First-principles data

r²SCAN predicts that MgRuB [Fddd] (remark: metallic, and in good metals electrons carry most of the heat) has a bulk/shear modulus ratio of 2.65, a longitudinal wave velocity of 6.62 km s⁻¹, a shear sound velocity of 3.32 km s⁻¹, a Debye sound velocity vD of 3.72 km s⁻¹, a Debye temperature (ΘD) of 470 K and a κ_min of 1.3 W m-1 K-1.
r²SCAN+U predicts that CaZn3V4O12 [P-1] has a bulk/shear modulus ratio of 2.10, a longitudinal wave velocity of 8.22 km s⁻¹, a shear sound velocity of 4.44 km s⁻¹, a Debye sound velocity vD of 4.95 km s⁻¹, a Debye temperature (ΘD) of 686 K and a κ_min of 2.1 W m-1 K-1.
r²SCAN gives TiV₄W₃ [P4/mmm] (remark: metallic, and in good metals electrons carry most of the heat) a bulk/shear modulus ratio of 3.81, a longitudinal wave velocity of 5.03 km s⁻¹, a shear sound velocity of 2.22 km s⁻¹, a Debye sound velocity vD of 2.50 km s⁻¹, a Debye temperature (ΘD) of 305 K and a κ_min of 0.88 W m-1 K-1.
r²SCAN+rVV10 gives C₁₀H₄Cl₂N₂S [P1̄] a bulk/shear modulus ratio of 1.96, a longitudinal wave velocity of 3.38 km s⁻¹, a shear sound velocity of 1.86 km s⁻¹, a Debye sound velocity vD of 2.07 km s⁻¹, a Debye temperature (ΘD) of 267 K and a κ_min of 0.74 W m-1 K-1.
r²SCAN+rVV10 predicts that Y₄SbAsTe₂ [P2/m] (remark: metallic, and in good metals electrons carry most of the heat) has a bulk/shear modulus ratio of 1.65, a longitudinal wave velocity of 4.59 km s⁻¹, a shear sound velocity of 2.66 km s⁻¹, a Debye sound velocity vD of 2.95 km s⁻¹, a Debye temperature (ΘD) of 289 K and a κ_min of 0.60 W m-1 K-1.
r²SCAN predicts that MgAlTiS₄ [Imma] has a bulk/shear modulus ratio of 3.31, a longitudinal wave velocity of 6.52 km s⁻¹, a shear sound velocity of 3.02 km s⁻¹, a Debye sound velocity vD of 3.41 km s⁻¹, a Debye temperature (ΘD) of 377 K and a κ_min of 0.96 W m-1 K-1.
r²SCAN+U gives KGe2V3O9 [P63/mmc] a bulk/shear modulus ratio of 2.06, a longitudinal wave velocity of 6.66 km s⁻¹, a shear sound velocity of 3.62 km s⁻¹, a Debye sound velocity vD of 4.03 km s⁻¹, a Debye temperature (ΘD) of 503 K and a κ_min of 1.4 W m-1 K-1.
r²SCAN predicts that MoNiP₈ [P3̄1c] (remark: metallic, and in good metals electrons carry most of the heat) has a bulk/shear modulus ratio of 1.28, a longitudinal wave velocity of 8.10 km s⁻¹, a shear sound velocity of 5.01 km s⁻¹, a Debye sound velocity vD of 5.53 km s⁻¹, a Debye temperature (ΘD) of 671 K and a κ_min of 1.7 W m-1 K-1.
r²SCAN+rVV10 predicts that NdTe₂ [P4/nmm] (remark: metallic, and in good metals electrons carry most of the heat) has a bulk/shear modulus ratio of 2.20, a longitudinal wave velocity of 3.71 km s⁻¹, a shear sound velocity of 1.97 km s⁻¹, a Debye sound velocity vD of 2.21 km s⁻¹, a Debye temperature (ΘD) of 210 K and a κ_min of 0.44 W m-1 K-1.
r²SCAN gives Mg3Au2Zn [P4/mmm] (remark: metallic, and in good metals electrons carry most of the heat) a bulk/shear modulus ratio of 2.46, a longitudinal wave velocity of 3.78 km s⁻¹, a shear sound velocity of 1.94 km s⁻¹, a Debye sound velocity vD of 2.17 km s⁻¹, a Debye temperature (ΘD) of 250 K and a κ_min of 0.63 W m-1 K-1.
r²SCAN gives Sr₅Si₄ [C2/m] (remark: metallic, and in good metals electrons carry most of the heat) a bulk/shear modulus ratio of 1.42, a longitudinal wave velocity of 4.60 km s⁻¹, a shear sound velocity of 2.77 km s⁻¹, a Debye sound velocity vD of 3.06 km s⁻¹, a Debye temperature (ΘD) of 295 K and a κ_min of 0.59 W m-1 K-1.
r²SCAN predicts that ScAu₄Zn₃ [P4/mmm] (remark: metallic, and in good metals electrons carry most of the heat) has a bulk/shear modulus ratio of 4.64, a longitudinal wave velocity of 3.52 km s⁻¹, a shear sound velocity of 1.44 km s⁻¹, a Debye sound velocity vD of 1.63 km s⁻¹, a Debye temperature (ΘD) of 191 K and a κ_min of 0.55 W m-1 K-1.
r²SCAN gives K₄CaPu₃O₁₂ [Im3̄m] a bulk/shear modulus ratio of 1.86, a longitudinal wave velocity of 5.40 km s⁻¹, a shear sound velocity of 3.02 km s⁻¹, a Debye sound velocity vD of 3.36 km s⁻¹, a Debye temperature (ΘD) of 402 K and a κ_min of 1.0 W m-1 K-1.
r²SCAN predicts that Sc₃Fe₇Cu₂ [R3̄m] (remark: metallic, and in good metals electrons carry most of the heat) has a bulk/shear modulus ratio of 2.19, a longitudinal wave velocity of 5.45 km s⁻¹, a shear sound velocity of 2.90 km s⁻¹, a Debye sound velocity vD of 3.24 km s⁻¹, a Debye temperature (ΘD) of 398 K and a κ_min of 1.1 W m-1 K-1.
r²SCAN predicts that Ca₂Au₃Ga [Pmm2] (remark: metallic, and in good metals electrons carry most of the heat) has a bulk/shear modulus ratio of 3.11, a longitudinal wave velocity of 3.14 km s⁻¹, a shear sound velocity of 1.49 km s⁻¹, a Debye sound velocity vD of 1.67 km s⁻¹, a Debye temperature (ΘD) of 177 K and a κ_min of 0.43 W m-1 K-1.
r²SCAN predicts that Ho₃Pt₄ [R3̄] (remark: metallic, and in good metals electrons carry most of the heat) has a bulk/shear modulus ratio of 3.80, a longitudinal wave velocity of 3.39 km s⁻¹, a shear sound velocity of 1.50 km s⁻¹, a Debye sound velocity vD of 1.69 km s⁻¹, a Debye temperature (ΘD) of 185 K and a κ_min of 0.48 W m-1 K-1.
r²SCAN predicts that Sr₂Pd₂Ge [Fdd2] (remark: metallic, and in good metals electrons carry most of the heat) has a bulk/shear modulus ratio of 2.36, a longitudinal wave velocity of 3.72 km s⁻¹, a shear sound velocity of 1.94 km s⁻¹, a Debye sound velocity vD of 2.17 km s⁻¹, a Debye temperature (ΘD) of 224 K and a κ_min of 0.51 W m-1 K-1.
r²SCAN+rVV10 gives Tl₃SbSe₃ [P2₁3] a bulk/shear modulus ratio of 2.34, a longitudinal wave velocity of 2.24 km s⁻¹, a shear sound velocity of 1.17 km s⁻¹, a Debye sound velocity vD of 1.31 km s⁻¹, a Debye temperature (ΘD) of 125 K and a κ_min of 0.26 W m-1 K-1.
r²SCAN predicts that ScPd₂ [C2/m] (remark: metallic, and in good metals electrons carry most of the heat) has a bulk/shear modulus ratio of 2.76, a longitudinal wave velocity of 4.92 km s⁻¹, a shear sound velocity of 2.43 km s⁻¹, a Debye sound velocity vD of 2.73 km s⁻¹, a Debye temperature (ΘD) of 320 K and a κ_min of 0.84 W m-1 K-1.
r²SCAN predicts that LiCdGaF₆ [P3̄1c] has a bulk/shear modulus ratio of 2.36, a longitudinal wave velocity of 5.13 km s⁻¹, a shear sound velocity of 2.67 km s⁻¹, a Debye sound velocity vD of 2.99 km s⁻¹, a Debye temperature (ΘD) of 391 K and a κ_min of 1.1 W m-1 K-1.
r²SCAN predicts that Co2PdPtSi2 [P4mm] (remark: metallic, and in good metals electrons carry most of the heat) has a bulk/shear modulus ratio of 3.39, a longitudinal wave velocity of 5.29 km s⁻¹, a shear sound velocity of 2.44 km s⁻¹, a Debye sound velocity vD of 2.74 km s⁻¹, a Debye temperature (ΘD) of 352 K and a κ_min of 1.0 W m-1 K-1.
r²SCAN predicts that La5Ge2As [I4/mcm] (remark: metallic, and in good metals electrons carry most of the heat) has a bulk/shear modulus ratio of 1.73, a longitudinal wave velocity of 3.46 km s⁻¹, a shear sound velocity of 1.98 km s⁻¹, a Debye sound velocity vD of 2.20 km s⁻¹, a Debye temperature (ΘD) of 214 K and a κ_min of 0.44 W m-1 K-1.
r²SCAN+rVV10 gives C₆H₁₈Cl₄P₂Si [P2₁/c] a bulk/shear modulus ratio of 1.89, a longitudinal wave velocity of 3.58 km s⁻¹, a shear sound velocity of 2.00 km s⁻¹, a Debye sound velocity vD of 2.22 km s⁻¹, a Debye temperature (ΘD) of 299 K and a κ_min of 0.86 W m-1 K-1.
r²SCAN+rVV10 predicts that K₂Cu₂Te₅ [Cmcm] has a bulk/shear modulus ratio of 1.69, a longitudinal wave velocity of 3.08 km s⁻¹, a shear sound velocity of 1.77 km s⁻¹, a Debye sound velocity vD of 1.97 km s⁻¹, a Debye temperature (ΘD) of 191 K and a κ_min of 0.39 W m-1 K-1.